Task: estimate the r²SCAN+rVV10 result for the BaAuSn (121) surface [Imm2] (remark: perhaps lowered by a distortion).
Answer: surface formation energy 0.72 J m-2

Q: What does r²SCAN give for the Heusler Ni2MnSb (111) surface?
A: The surface formation energy is 1.27 J m-2.

Task: estimate the r²SCAN result for the (015) surface of TiW2Re [Immm].
Answer: surface formation energy 3.61 J m-2

Task: estimate the r²SCAN result for the (11-28) surface of Ru2B3 [P63/mmc].
Answer: surface formation energy 3.06 J m-2

Task: estimate the r²SCAN result for the (120) face of NaNb2O4(AsO4) [P2_1/c].
Answer: surface formation energy 0.71 J m-2

Q: What does r²SCAN give for the Hg4SeS3 (110) surface [P-43m]?
A: The surface formation energy is 0.23 J m-2.

Q: What does r²SCAN+rVV10 give for the (100) surface of AsTeSe3 [P21/m] (remark: perhaps lowered by a distortion)?
A: The surface formation energy is 0.18 J m-2.

Q: What does GGA-PBEsol give for the (10-1) surface of Pd3AgBi [P21/m]?
A: The surface formation energy is 1.12 J m-2.